Crystal; Symmetry; Case; Method; Remark; Average electron effective mass [m_0]
InZnSbTe; R3m, #160; -; r2SCAN; -; 0.06
LaBaO6I; P312, #149; -; WC; -; 0.69
ZrNiO3; R-3, #148; -; PBEsol; -; 2.01
C8H10N2O6; P1; at 3 GPa; r2SCAN+D3(BJ); doubtful; 3.68
ordered Cs0.25K0.25Na0.5CdP; I4mm, #107; -; WC; doubtful: the gap is so narrow that the bands may be inverted; 0.07
Al2InAsSb2; Cm, #8; -; OFR2; -; 0.07
ordered Zr0.75Ti0.25O2; I-42m, #121; +0.8% equibiaxial strain in (001); r2SCAN; -; 2.67
AlGa5P5As; P3m1, #156; -; r2SCAN; -; 0.31
C4S6; P2_1/c, #14; at 3 GPa; rVV10; -; 0.96
copper(I) dicyanamide; Cmcm, #63; -; TASK; -; 0.39
CH4As2O; P-42_1m, #113; at 3 GPa; r2SCAN+D3(BJ); doubtful; 0.75
C10H4F2O2S; Pnma, #62; -; rVV10; -; 2.42
C20H8N2S4; P2_1, #4; at 6 GPa; rev-vdW-DF2; -; 5.27
WSSe; Pm, #6; +0.75% uniaxial deformation along [001]; rev-vdW-DF2; doubtful; 0.51
ZnNa2Br4; Cmmm, #65; +2% equibiaxial strain in (001), other strain components zero; GLLB-SC; -; 0.52
elemental nitrogen; Cmcm, #63; -; vdW-DF3-opt1; doubtful; 2.47